Calculated properties

## Li2Lu2STe3 in C2
r2SCAN results
remark: doubtful
hole mass (harmonic mean over directions): 1.817 m_e

## Cu2Al2TeSeS2 in P1
LDA results
hole mass (harmonic mean over directions): 0.366 m_e
energy of mixing from Cu2Al2SeS3 and Cu2Al2Te3Se in the C2 structure: 22.98 meV/atom

## Ag2ScF5 in #71, at 6 GPa
HSE06 results
volume: 13.8 Å³ per atom

## V4NbC4 in #87
PET-OMat-S (machine-learned potential) results
volume: 10.5 Å³ per atom

## ZnSnSSe in #8
PBEsol results
hole mass (harmonic mean over directions): 0.474 m_e
shear modulus (Hill average): 5.38 GPa
Young's modulus (Hill average): 14.17 GPa
Poisson's ratio (Hill average): 0.318
longitudinal speed of sound in a polycrystal: 2.067 km/s

## LiOH in #40
HSE06+BSE results
binding energy of the lowest direct exciton: 1.226 eV
energy of the lowest bright exciton: 5.330 eV
refractive index at 589 nm with excitons: 1.651
experiment: LiOH (P4/nmm): refractive index = 1.46 (at 589 nm)

## SrZrN2 in R-3m
HSE06 results
calculated band gap: 1.16 eV

## ordered InAs0.8Sb0.2 in #119, [001] axis strained uniaxially by +2.4%
HISS+SOC results
calculated smallest direct gap: 0.300 eV
energy relative to the unstrained cell: 3.244 meV/atom
uniaxial stress, positive in tension: 1.506 GPa